the anatase polymorph of TiO2 with 1 In and 1 P incorporated substitutionally at Ti sites for every 8 formula units (lowest-energy arrangement identified, unstressed, Cm, a ≤ b in the ideal anatase setting) was studied in r2SCAN+rVV10 (remark: not checked against measurements; includes local shifts around the defects), where its average Ti polar off-centering along a equals 0.000 angstrom, its average polar displacement of Ti along b equals 0.027 angstrom and its polar displacement parallel to c averaged over titanium sites equals 0.024 angstrom.
rutile-type TiO2 with 1 Be on the Ti sublattice and 2 F on the O sublattice per 8-formula-unit cell (lowest-energy config. found, stress = 0, SG Cm, ideal rutile axes, a ≤ b) was studied in r2SCAN+rVV10 (remark: not checked against measurements; undoped rutile TiO2 comes out much too soft; includes local shifts around the defects), where its average Ti polar off-centering along a equals 0.039 angstrom, its average polar displacement of Ti along b equals 0.000 angstrom and its polar displacement parallel to c averaged over titanium sites equals 0.000 angstrom.